Relaxed structures from a DFT study of these cases:
- a Ga vacancy with added 3 H near the interface of Al2O3 on GaN(0001)
- a Ga vacancy near the interface of Al2O3 on GaN(0001)

They can include metastable forms and reference structures, such as a clean host or a free molecule. Learned potentials proposed many of the starting structures, and made any amorphous part.

A periodic cell (Al52Ga74H7N75O79, charge +2, net moment 2 μB), relaxed in r2SCAN:
287
Lattice="11.4785 0 0 -0.4415 11.47 0 -0.3313 -0.3754 23.6772" pbc="T T T"
N 7.863 5.506 0.042
N 0.795 10.098 0.037
N 8.741 2.468 0.109
N 2.529 4.013 0.082
N 10.954 4.797 0.118
N 6.966 8.561 0.15
N 6.542 0.183 0.223
N 0.338 1.698 0.184
N 4.752 6.272 0.162
N 1.688 7.073 0.245
N 3.908 9.374 0.185
N 10.047 7.843 0.291
N 9.155 10.896 0.287
Ga 5.161 1.493 0.663
Ga 2.16 2.203 0.69
Ga 7.355 3.748 0.665
Ga 4.313 4.48 0.742
Ga 2.546 10.636 0.733
Ga 8.301 0.744 0.84
Ga 10.477 3.021 0.754
Ga 1.225 5.255 0.786
Ga 9.579 6.016 0.793
Ga 6.555 6.76 0.763
Ga 3.485 7.582 0.805
Ga 0.345 8.368 0.823
Ga 5.672 9.84 0.811
Ga 10.967 11.349 0.787
Ga 8.686 9.092 0.879
N 5.193 1.457 2.657
N 2.118 2.217 2.664
N 10.508 2.989 2.711
N 7.4 3.746 2.67
N 4.314 4.505 2.706
N 1.234 5.28 2.733
N 9.617 6.032 2.746
N 6.536 6.803 2.726
N 3.445 7.577 2.747
N 2.547 10.637 2.702
N 10.961 11.391 2.734
N 8.292 0.709 2.771
N 0.362 8.346 2.763
N 8.729 9.105 2.805
N 5.657 9.871 2.752
Ga 3.442 0.951 3.328
Ga 0.361 1.714 3.346
Ga 5.649 3.228 3.325
Ga 2.557 3.99 3.345
Ga 4.773 6.285 3.349
Ga 6.515 0.199 3.36
Ga 8.735 2.5 3.358
Ga 10.95 4.764 3.371
Ga 7.849 5.513 3.352
Ga 1.682 7.058 3.382
Ga 10.067 7.817 3.379
Ga 6.963 8.582 3.397
Ga 3.881 9.371 3.356
Ga 0.804 10.127 3.391
Ga 9.186 10.9 3.385
N 6.523 0.202 5.309
N 3.435 0.961 5.286
N 0.355 1.72 5.306
N 8.744 2.492 5.314
N 5.649 3.246 5.286
N 2.549 4.007 5.303
N 10.947 4.773 5.323
N 7.854 5.538 5.304
N 4.77 6.31 5.303
N 1.674 7.062 5.334
N 10.071 7.827 5.331
N 6.972 8.607 5.34
N 3.881 9.379 5.306
N 0.794 10.128 5.34
N 9.19 10.903 5.334
Ga 8.291 0.706 5.95
Ga 5.193 1.472 5.943
Ga 7.409 3.761 5.945
Ga 4.319 4.524 5.921
Ga 6.536 6.817 5.95
Ga 3.445 7.593 5.933
Ga -0.085 -0.054 5.97
Ga 2.115 2.228 5.956
Ga 10.509 2.992 5.961
Ga 1.228 5.277 5.969
Ga 9.614 6.045 5.956
Ga 0.35 8.341 5.968
Ga 8.749 9.113 5.958
Ga 5.642 9.892 5.958
Ga 2.564 10.657 5.951
N -0.067 -0.056 7.929
N 8.299 0.695 7.901
N 5.187 1.477 7.889
N 2.117 2.235 7.913
N 10.517 2.992 7.918
N 7.419 3.765 7.891
N 4.318 4.542 7.865
N 1.217 5.279 7.936
N 9.611 6.048 7.905
N 6.552 6.839 7.894
N 3.444 7.608 7.878
N 0.357 8.34 7.938
N 8.775 9.11 7.906
N 5.646 9.905 7.906
N 2.565 10.665 7.896
Ga 8.743 2.478 8.528
Ga 5.642 3.262 8.5
Ga 2.578 4.012 8.542
Ga 4.777 6.33 8.484
Ga 1.694 7.074 8.516
Ga 6.994 8.64 8.519
Ga 3.878 9.39 8.539
Ga 0.822 10.125 8.524
Ga 9.194 10.897 8.542
Ga 6.522 0.228 8.555
Ga 3.437 0.967 8.576
Ga 0.363 1.729 8.576
Ga 10.908 4.781 8.574
Ga 7.85 5.547 8.557
Ga 10.072 7.81 8.56
N 5.633 3.286 10.422
N 4.787 6.356 10.407
N 6.502 0.276 10.506
N 3.415 0.981 10.534
N 8.744 2.477 10.464
N 2.601 4.018 10.505
N 7.809 5.544 10.519
N 1.862 6.926 10.46
N 9.976 7.734 10.513
N 7.013 8.693 10.453
N 3.869 9.416 10.487
N 0.881 10.186 10.484
N 9.225 10.902 10.492
N 0.365 1.725 10.561
N 10.866 4.78 10.555
H 0.684 9.266 10.876
Ga 1.196 5.228 11.047
H 10.872 7.931 10.96
Ga -0.056 -0.087 11.083
Ga 10.468 2.966 11.133
Ga 7.389 3.734 11.057
Ga 4.383 4.59 11.072
Ga 6.523 6.893 11.067
Ga 3.527 7.644 11.13
Ga 8.779 9.15 11.144
Ga 5.661 9.946 11.066
Ga 8.292 0.703 11.166
Ga 5.165 1.56 11.171
Ga 2.137 2.26 11.219
Ga 2.607 10.688 11.23
Ga 9.511 6.003 11.317
H 8.395 0.619 12.698
O 6.591 7.389 12.829
O 4.805 1.942 12.941
O 7.321 3.354 12.874
O 4.781 4.78 12.909
O 1.089 5.029 12.86
O 3.885 7.496 12.914
O 5.367 9.974 12.881
O 9.116 8.95 12.96
O -0.2 11.043 12.964
O 1.824 2.466 13.058
O 10.385 2.979 13.068
O 2.581 10.849 13.12
O 9.018 6.117 13.158
H 11.198 0.274 13.383
O 0.199 7.826 13.443
Al 5.603 3.313 13.748
Al 8.132 7.662 13.679
Al 0.473 3.603 13.821
Al 5.306 8.351 13.828
Al 8.722 2.875 13.893
Al 4.023 6.039 13.941
Al 4.211 10.853 13.934
Al 0.841 6.359 14.008
Al 10.56 8.957 14.248
Al 1.215 11.21 14.396
Al 2.819 2.449 14.555
O 8.636 1.306 14.773
O -0.311 5.17 14.847
O 2.445 6.136 14.798
Al 9.319 5.701 14.945
O 6.963 8.598 14.871
O 5.493 0.467 15.025
O 4.109 3.626 14.998
O 4.262 9.401 14.98
O 0.314 0.799 15.132
O 5.094 6.838 15.061
O 6.628 2.963 15.233
O 8.961 3.979 15.2
O 9.58 7.591 15.165
O 9.448 10.196 15.235
O 2.975 0.791 15.265
O 0.692 9.726 15.267
O 1.33 3.139 15.385
Al 10.059 0.453 15.496
Al 6.995 1.167 15.6
O 7.519 5.912 15.666
Al 7.949 9.605 15.972
Al 6.491 7.287 16.149
Al 7.447 4.197 16.308
Al 4.479 0.84 16.525
Al 2.406 6.479 16.533
Al -0.175 5.029 16.649
O 7.288 11.097 16.567
Al 0.595 1.964 16.652
Al 4.338 3.975 16.736
Al 4.054 9.144 16.67
O 2.555 8.217 16.834
O 10.317 1.385 16.932
O 0.732 6.455 16.911
Al 0.972 9.133 16.906
O 9.714 5.793 16.981
Al 9.59 7.575 17.096
O 7.939 8.25 17.124
O 6.137 1.419 17.216
O 3.813 2.377 17.286
O 5.915 4.525 17.38
O 3.229 5.215 17.444
O 5.303 8.033 17.355
O 10.76 8.881 17.437
O -0.055 3.522 17.534
O 3.953 10.744 17.459
O 8.483 3.799 17.795
Al 7.151 0.365 18.094
O 1.502 1.377 18.102
Al 9.554 2.459 18.075
O 1.549 9.86 18.488
Al 9.05 5.334 18.717
O 8.475 1.194 18.803
Al 3.308 2.328 18.98
O 9.687 7.203 19.012
Al 5.063 7.673 19.076
Al 10.275 9.317 19.122
Al 1.529 -0.014 19.216
Al 5.886 4.639 19.207
O 5.898 10.778 19.243
O -0.632 11.023 19.323
Al 0.304 3.456 19.413
O 2.126 3.668 19.359
Al 2.919 5.318 19.383
O 4.643 6.009 19.449
O 3.736 8.81 19.431
O 8.679 10.12 19.351
Al 4.084 10.65 19.362
O 10.557 2.19 19.548
O 10.697 4.945 19.479
O 1.666 6.64 19.464
O 3.392 0.61 19.602
Al 9.856 0.496 19.697
O 4.807 3.27 19.676
O 7.526 5.206 19.716
Al 1.934 8.443 19.659
Al -0.198 6.661 19.822
O 6.496 8.086 19.941
Al 7.111 9.678 19.861
O 0.105 8.5 20.081
O 1.578 -0.272 21.144
O 0.535 3.617 21.328
O 3.035 5.138 21.308
O 3.976 10.626 21.325
O 9.319 0.626 21.429
O 6.722 2.074 21.357
O 5.804 4.767 21.541
O 2.031 8.653 21.478
O 3.406 2.289 21.559
Al 5.237 2.94 21.551
O 8.954 3.859 21.585
Al 7.599 5.134 21.646
O 10.786 6.324 21.565
O 7.237 9.757 21.634
Al 3.166 0.462 21.67
O 8.021 6.921 21.732
O 4.827 7.648 21.748
O 10.024 9.269 21.745
Al 0.47 9.599 21.762
Al 8.344 2.133 21.89
Al 2.234 3.643 21.866
Al 10.602 4.524 21.903
Al 6.629 8.069 21.881
Al 4.476 5.899 21.966
Al 3.661 9.007 22.002
Al 9.628 7.531 22.138
Al 8.757 10.476 22.144
H -0.014 1.301 22.839
H 6.245 -0.216 22.878
H 1.353 6.726 22.901
N 3.095 0.519 23.651
N 5.262 2.873 23.653

A periodic cell (Al52Ga74H7N75O79, charge +2, net moment 2 μB), relaxed in r2SCAN:
287
Lattice="11.4785 0 0 -0.4415 11.47 0 -0.3313 -0.3754 23.6772" pbc="T T T"
N 7.869 5.508 0.041
N 0.798 10.103 0.043
N 8.746 2.469 0.114
N 2.534 4.015 0.084
N 10.96 4.796 0.136
N 6.546 0.185 0.226
N 0.342 1.699 0.19
N 4.754 6.276 0.17
N 1.69 7.074 0.25
N 6.968 8.564 0.15
N 3.911 9.377 0.194
N 10.053 7.845 0.292
N 9.161 10.896 0.293
Ga 5.169 1.496 0.671
Ga 2.162 2.205 0.7
Ga 7.362 3.749 0.675
Ga 2.551 10.641 0.744
Ga 8.304 0.744 0.848
Ga 10.48 3.017 0.77
Ga 4.32 4.481 0.751
Ga 1.233 5.256 0.8
Ga 9.582 6.017 0.804
Ga 6.56 6.762 0.771
Ga 3.487 7.584 0.816
Ga 0.349 8.369 0.832
Ga 5.678 9.842 0.821
Ga 10.971 11.352 0.8
Ga 8.688 9.091 0.886
N 5.19 1.46 2.659
N 2.115 2.219 2.669
N 10.504 2.987 2.72
N 7.397 3.745 2.672
N 4.312 4.505 2.711
N 1.232 5.28 2.741
N 6.533 6.802 2.73
N 2.544 10.64 2.706
N 10.957 11.392 2.742
N 8.289 0.709 2.775
N 9.613 6.031 2.752
N 3.441 7.577 2.753
N 0.358 8.346 2.768
N 8.724 9.105 2.81
N 5.653 9.872 2.757
Ga 3.437 0.955 3.328
Ga 0.357 1.717 3.348
Ga 5.643 3.232 3.327
Ga 2.554 3.993 3.347
Ga 4.766 6.287 3.348
Ga 6.508 0.203 3.356
Ga 8.727 2.502 3.358
Ga 10.945 4.765 3.37
Ga 7.84 5.513 3.35
Ga 1.678 7.059 3.382
Ga 10.061 7.818 3.377
Ga 6.955 8.583 3.395
Ga 3.874 9.373 3.354
Ga 0.8 10.129 3.39
Ga 9.179 10.902 3.383
N 6.513 0.2 5.31
N 3.427 0.958 5.29
N 0.349 1.718 5.31
N 8.736 2.49 5.319
N 5.642 3.243 5.293
N 2.543 4.002 5.309
N 10.942 4.767 5.327
N 7.845 5.531 5.307
N 4.76 6.305 5.306
N 1.666 7.057 5.338
N 10.06 7.823 5.336
N 6.958 8.602 5.343
N 3.868 9.374 5.308
N 0.786 10.123 5.343
N 9.18 10.902 5.337
Ga 8.28 0.704 5.935
Ga 5.185 1.468 5.936
Ga 2.111 2.223 5.949
Ga 7.402 3.755 5.942
Ga 4.313 4.517 5.915
Ga 9.607 6.033 5.937
Ga 6.528 6.807 5.935
Ga 3.439 7.587 5.925
Ga 8.737 9.109 5.937
Ga 5.629 9.89 5.94
Ga 2.556 10.652 5.943
Ga 11.389 -0.059 5.955
Ga 10.502 2.986 5.953
Ga 1.223 5.27 5.96
Ga 0.344 8.335 5.951
N -0.078 -0.062 7.923
N 8.279 0.695 7.898
N 5.171 1.473 7.892
N 2.106 2.227 7.916
N 10.504 2.984 7.923
N 7.408 3.759 7.902
N 4.307 4.534 7.869
N 1.207 5.271 7.939
N 9.6 6.031 7.898
N 6.537 6.824 7.891
N 3.431 7.6 7.88
N 0.343 8.331 7.934
N 8.749 9.11 7.9
N 5.621 9.905 7.898
N 2.546 10.656 7.898
Ga 6.502 0.225 8.537
Ga 8.729 2.472 8.521
Ga 5.627 3.256 8.493
Ga 2.567 4.004 8.531
Ga 7.84 5.542 8.546
Ga 4.76 6.32 8.474
Ga 1.681 7.066 8.508
Ga 10.056 7.802 8.502
Ga 6.954 8.629 8.472
Ga 3.857 9.383 8.525
Ga 0.804 10.116 8.515
Ga 9.18 10.905 8.498
Ga 3.422 0.958 8.567
Ga 0.352 1.723 8.56
Ga 10.9 4.772 8.56
N 5.623 3.276 10.427
N 4.775 6.342 10.407
N 9.821 7.696 10.449
N 6.943 8.679 10.42
N 6.479 0.271 10.501
N 3.394 0.957 10.537
N 8.733 2.459 10.475
N 2.591 4.005 10.505
N 7.811 5.543 10.529
N 1.851 6.915 10.457
N 3.84 9.404 10.486
N 0.843 10.141 10.483
N 9.209 10.901 10.467
N 0.35 1.707 10.557
N 10.862 4.765 10.558
H 0.606 9.216 10.85
Ga 7.38 3.721 11.047
Ga 1.192 5.218 11.039
Ga 8.712 9.147 10.967
Ga -0.066 -0.105 11.068
Ga 8.266 0.688 11.146
Ga 10.463 2.95 11.125
Ga 4.37 4.578 11.065
Ga 6.505 6.877 11.06
Ga 3.514 7.629 11.119
Ga 5.615 9.95 11.051
Ga 5.139 1.55 11.167
Ga 2.122 2.245 11.201
Ga 2.568 10.66 11.224
Ga 9.535 5.984 11.32
H 8.377 0.492 12.681
O 6.572 7.377 12.832
O 7.322 3.346 12.87
O 4.781 4.771 12.909
O 1.082 5.028 12.86
O 3.872 7.491 12.914
O 8.944 9.034 12.914
O 5.366 9.977 12.88
O 4.794 1.928 12.955
O 1.827 2.454 13.048
O -0.205 11.066 12.963
O 10.389 2.974 13.071
O 2.572 10.832 13.124
O 9.063 6.173 13.17
H 8.627 9.878 13.276
H 11.259 0.351 13.367
O 0.2 7.833 13.528
Al 5.606 3.306 13.745
Al 8.074 7.593 13.736
Al 0.487 3.587 13.814
Al 5.278 8.357 13.821
Al 8.725 2.885 13.889
Al 4.031 6.034 13.938
Al 4.209 10.872 13.935
Al 0.859 6.342 14.021
Al 1.232 11.224 14.393
Al 2.844 2.443 14.532
Al 10.715 8.931 14.492
O 8.639 1.302 14.745
O 2.459 6.128 14.805
O -0.294 5.169 14.868
O 6.973 8.615 14.875
O 5.513 0.465 15.035
O 4.126 3.618 15.005
Al 9.361 5.707 14.965
O 4.262 9.412 14.982
O 0.322 0.787 15.133
O 5.094 6.849 15.06
O 6.644 2.969 15.23
O 8.962 3.995 15.188
O 9.586 7.625 15.188
O 9.435 10.197 15.172
O 2.998 0.787 15.253
O 0.713 9.743 15.328
O 1.351 3.124 15.368
Al 10.064 0.471 15.482
Al 7.007 1.178 15.603
O 7.533 5.949 15.61
Al 7.955 9.599 16.007
Al 6.478 7.289 16.159
Al 7.455 4.216 16.295
Al 4.492 0.847 16.537
Al 2.421 6.488 16.539
Al 0.61 1.97 16.648
O 7.33 11.11 16.573
Al 4.346 3.975 16.744
Al -0.155 5.049 16.676
Al 4.067 9.157 16.677
O 2.575 8.224 16.84
O 10.313 1.413 16.905
O 0.735 6.5 16.897
O 9.716 5.802 16.967
Al 0.999 9.124 16.971
O 7.935 8.24 17.136
O 6.159 1.421 17.218
Al 9.587 7.574 17.15
O 3.83 2.378 17.306
O 5.932 4.553 17.367
O 3.23 5.215 17.439
O 5.31 8.043 17.359
O 10.752 8.904 17.436
O -0.019 3.529 17.522
O 3.963 10.752 17.464
O 8.497 3.809 17.78
Al 7.169 0.372 18.106
O 1.493 1.345 18.073
Al 9.563 2.466 18.074
O 1.562 9.859 18.517
Al 9.06 5.327 18.728
O 8.492 1.206 18.805
Al 3.367 2.344 19.02
O 9.692 7.202 19.01
Al 5.071 7.681 19.088
Al 1.541 -0.002 19.225
Al 5.905 4.655 19.218
Al 10.284 9.332 19.151
O 5.908 10.784 19.243
O 8.68 10.127 19.327
O -0.623 11.03 19.338
Al 0.326 3.466 19.413
O 2.148 3.662 19.351
O 10.727 4.96 19.429
Al 2.935 5.317 19.394
O 4.654 6.013 19.429
O 3.744 8.814 19.427
Al 4.092 10.655 19.378
O 10.576 2.201 19.536
O 1.682 6.64 19.463
O 3.401 0.615 19.595
Al 9.87 0.511 19.708
O 4.841 3.28 19.677
O 7.545 5.209 19.717
Al 1.949 8.439 19.686
Al -0.185 6.659 19.83
O 6.509 8.093 19.939
Al 7.121 9.685 19.871
O 0.115 8.488 20.074
O 1.59 -0.265 21.147
O 6.74 2.086 21.348
O 0.546 3.641 21.318
O 3.053 5.138 21.304
O 3.979 10.628 21.324
O 9.329 0.63 21.43
O 3.416 2.297 21.538
O 5.815 4.783 21.535
O 2.037 8.66 21.49
Al 5.259 2.95 21.581
O 8.972 3.863 21.582
O 10.781 6.314 21.557
O 7.252 9.762 21.635
Al 3.173 0.469 21.692
Al 7.611 5.139 21.672
O 8.029 6.928 21.728
O 4.832 7.652 21.739
O 10.033 9.274 21.726
Al 0.481 9.614 21.787
Al 8.353 2.138 21.906
Al 2.244 3.65 21.88
Al 10.613 4.52 21.941
Al 6.638 8.074 21.894
Al 4.484 5.905 21.988
Al 3.669 9.012 22.023
Al 9.636 7.533 22.145
Al 8.768 10.482 22.158
H -0.013 1.301 22.845
H 6.251 -0.216 22.882
H 1.355 6.726 22.907
N 5.267 2.878 23.648
N 3.1 0.525 23.653

A periodic cell (Al52Ga74H7N75O79, charge +1, net moment 1 μB), relaxed in r2SCAN:
287
Lattice="11.4785 0 0 -0.4415 11.47 0 -0.3313 -0.3754 23.6772" pbc="T T T"
N 7.807 5.473 0.038
N 0.748 10.069 0.045
N 8.692 2.433 0.121
N 2.475 3.992 0.06
N 10.899 4.771 0.129
N 6.91 8.53 0.145
N 6.49 0.15 0.225
N 0.289 1.672 0.188
N 4.697 6.245 0.174
N 3.845 9.335 0.174
N 1.631 7.045 0.25
N 9.99 7.807 0.3
N 9.104 10.868 0.282
Ga 5.112 1.46 0.669
Ga 2.115 2.183 0.686
Ga 7.307 3.718 0.674
Ga 4.26 4.446 0.745
Ga 2.498 10.605 0.745
Ga 8.251 0.71 0.848
Ga 10.428 2.992 0.767
Ga 1.177 5.224 0.79
Ga 9.519 5.981 0.806
Ga 6.508 6.726 0.767
Ga 3.43 7.55 0.819
Ga 0.29 8.337 0.832
Ga 5.615 9.807 0.807
Ga 10.917 11.322 0.791
Ga 8.632 9.065 0.883
N 5.153 1.433 2.662
N 2.081 2.198 2.663
N 10.468 2.966 2.72
N 7.362 3.721 2.678
N 4.274 4.481 2.712
N 1.196 5.257 2.739
N 6.497 6.778 2.732
N 5.614 9.847 2.749
N 2.51 10.614 2.711
N 10.921 11.369 2.737
N 8.252 0.684 2.776
N 9.577 6.006 2.759
N 3.404 7.553 2.757
N 0.32 8.321 2.77
N 8.688 9.082 2.808
Ga 3.4 0.934 3.329
Ga 0.325 1.696 3.344
Ga 5.607 3.208 3.326
Ga 6.474 0.175 3.358
Ga 8.694 2.477 3.362
Ga 2.517 3.971 3.352
Ga 10.913 4.743 3.377
Ga 7.806 5.49 3.357
Ga 4.732 6.263 3.353
Ga 1.642 7.036 3.386
Ga 10.024 7.795 3.384
Ga 6.919 8.561 3.395
Ga 3.842 9.348 3.362
Ga 0.764 10.106 3.39
Ga 9.144 10.88 3.383
N 6.499 0.181 5.314
N 3.406 0.945 5.294
N 0.332 1.704 5.308
N 8.722 2.472 5.325
N 5.624 3.227 5.294
N 2.525 3.989 5.318
N 10.931 4.753 5.337
N 7.831 5.517 5.316
N 4.745 6.291 5.314
N 1.653 7.045 5.343
N 10.046 7.81 5.344
N 6.945 8.59 5.344
N 3.857 9.355 5.318
N 0.768 10.11 5.343
N 9.161 10.887 5.333
Ga 5.171 1.45 5.936
Ga 7.388 3.737 5.944
Ga 4.299 4.503 5.923
Ga 6.517 6.798 5.944
Ga 3.425 7.57 5.945
Ga 8.723 9.101 5.949
Ga 2.542 10.635 5.941
Ga 11.367 -0.07 5.956
Ga 8.268 0.686 5.953
Ga 2.089 2.209 5.965
Ga 10.491 2.971 5.964
Ga 1.214 5.264 5.979
Ga 9.596 6.019 5.952
Ga 0.335 8.322 5.965
Ga 5.621 9.874 5.958
N -0.091 -0.066 7.913
N 8.285 0.682 7.916
N 5.173 1.459 7.888
N 2.093 2.222 7.938
N 10.511 2.977 7.931
N 7.408 3.745 7.902
N 4.311 4.527 7.877
N 9.613 6.024 7.913
N 6.55 6.827 7.899
N 3.438 7.587 7.906
N 0.356 8.325 7.946
N 8.756 9.114 7.904
N 5.635 9.897 7.917
N 2.555 10.643 7.892
N 1.226 5.284 7.961
Ga 8.737 2.464 8.533
Ga 5.627 3.239 8.491
Ga 7.845 5.529 8.54
Ga 4.782 6.312 8.489
Ga 10.053 7.809 8.507
Ga 6.981 8.632 8.512
Ga 3.871 9.376 8.538
Ga 0.796 10.121 8.502
Ga 6.507 0.223 8.562
Ga 3.423 0.946 8.559
Ga 0.336 1.698 8.6
Ga 2.571 4.003 8.551
Ga 10.928 4.762 8.574
Ga 1.696 7.07 8.562
Ga 9.19 10.898 8.559
N 5.626 3.256 10.42
N 4.84 6.333 10.42
N 0.893 10.331 10.423
N 6.486 0.286 10.529
N 3.405 0.955 10.521
N 8.747 2.467 10.478
N 2.614 4.02 10.527
N 7.841 5.524 10.518
N 9.973 7.761 10.461
N 7.01 8.689 10.459
N 3.888 9.395 10.495
N 9.23 10.914 10.52
N 0.33 1.695 10.597
N 10.934 4.764 10.563
N 1.827 7.018 10.574
H 10.875 8.064 10.819
Ga 7.383 3.712 11.028
H 1.192 7.715 10.958
Ga 4.407 4.573 11.069
Ga 1.254 5.239 11.119
Ga 6.574 6.88 11.079
Ga 3.613 7.614 11.141
Ga 8.774 9.162 11.108
Ga 5.666 9.952 11.07
Ga 8.286 0.699 11.199
Ga 5.128 1.554 11.189
Ga 2.116 2.24 11.155
Ga 10.46 2.964 11.167
Ga 9.571 5.991 11.205
Ga 2.613 10.645 11.224
Ga -0.072 -0.118 11.262
H 8.357 0.569 12.731
O 7.265 3.288 12.834
O 6.787 7.384 12.847
O 4.923 4.792 12.889
O 4.132 7.53 12.917
O 9.257 9.005 12.931
O 5.456 10.005 12.901
O 4.646 2.026 12.964
O 1.804 2.398 12.99
O 1.167 5.065 12.953
O -0.107 10.796 13.025
O 10.341 3.055 13.113
O 9.352 6.25 13.065
O 2.655 10.814 13.094
H 10.856 7.246 13.165
O 0.126 7.692 13.626
Al 8.291 7.74 13.695
Al 5.616 3.312 13.763
Al 0.539 3.53 13.802
Al 5.507 8.407 13.85
Al 8.641 3.04 13.93
Al 4.327 6.082 13.928
Al 10.707 9.449 14.042
Al 4.248 10.827 13.96
Al 1.67 -0.207 14.304
Al 1.035 6.242 14.32
Al 2.974 2.391 14.365
O 2.777 6.165 14.745
O 8.675 1.483 14.798
O -0.272 4.925 14.844
Al 9.615 5.741 14.845
O 7.054 8.692 14.877
O 5.542 0.494 14.995
O 4.161 3.603 14.98
O 8.537 4.431 15.017
O 4.356 9.369 15.005
O 0.435 0.86 15.133
O 5.45 6.766 15.093
O 3.061 0.757 15.178
O 6.639 3.001 15.25
O 9.306 7.463 15.192
O 0.745 9.744 15.213
O 9.506 10.351 15.178
O 1.507 3.129 15.314
Al 10.171 0.635 15.365
Al 7.011 1.241 15.617
Al 8.01 9.779 15.912
O 0.881 6.517 16.236
Al 7.317 4.303 16.431
Al 6.596 7.442 16.38
O 7.735 -0.25 16.521
Al 4.471 0.851 16.5
Al 2.608 6.531 16.46
Al 0.737 2.023 16.635
Al 0.015 5.036 16.644
Al 4.213 3.905 16.724
Al 4.058 9.198 16.694
O 10.389 1.577 16.822
O 2.582 8.241 16.827
Al 0.939 9.088 16.84
O 9.964 5.788 16.914
O 7.543 6.073 16.984
Al 9.398 7.506 17.07
O 6.091 1.435 17.226
O 7.956 8.579 17.177
O 3.726 2.324 17.288
O 5.76 4.348 17.417
O 3.124 5.177 17.43
O 5.254 8.082 17.411
O 10.74 8.733 17.354
O 0.253 3.601 17.546
O 3.924 10.775 17.468
O 8.505 3.743 17.681
Al 7.094 0.356 18.082
O 1.53 1.347 18.118
Al 9.494 2.393 18.062
O 1.475 9.807 18.443
Al 8.847 5.369 18.529
O 8.466 1.127 18.773
O 9.516 7.168 18.946
Al 3.235 2.269 18.992
Al 10.233 9.298 19.008
Al 4.987 7.646 19.121
Al 1.498 -0.062 19.191
Al 5.785 4.574 19.219
O 5.872 10.738 19.225
O -0.67 11.008 19.194
O 1.521 6.599 19.3
Al 0.247 3.491 19.411
O 2.1 3.634 19.446
O 10.57 4.924 19.405
Al 2.829 5.301 19.387
O 4.552 5.973 19.412
O 3.649 8.783 19.436
O 8.677 10.101 19.425
Al 4.051 10.621 19.394
O 10.545 2.169 19.484
O 3.347 0.553 19.632
Al 1.822 8.4 19.623
Al 9.843 0.462 19.705
O 4.739 3.195 19.71
O 7.443 5.08 19.71
Al -0.384 6.619 19.785
Al 7.09 9.631 19.844
O 6.445 8.05 19.938
O -0.012 8.447 20.023
O 1.502 -0.329 21.12
O 0.453 3.625 21.316
O 2.939 5.174 21.307
O 3.914 10.574 21.335
O 9.299 0.607 21.427
O 6.674 2.025 21.363
O 1.936 8.587 21.445
O 5.719 4.733 21.54
O 10.69 6.29 21.54
O 3.331 2.25 21.576
Al 5.18 2.888 21.572
O 8.896 3.81 21.598
Al 7.533 5.083 21.616
O 7.191 9.723 21.623
Al 3.096 0.423 21.678
O 7.953 6.879 21.717
O 4.761 7.61 21.721
Al 2.168 3.63 21.831
O 9.987 9.229 21.78
Al 0.395 9.558 21.782
Al 8.292 2.097 21.914
Al 10.522 4.498 21.925
Al 6.571 8.039 21.886
Al 4.407 5.867 21.993
Al 3.573 8.953 21.994
Al 8.712 10.444 22.137
Al 9.554 7.497 22.154
H -0.071 1.278 22.843
H 6.197 -0.247 22.881
H 1.304 6.697 22.907
N 3.041 0.483 23.652
N 5.21 2.839 23.656
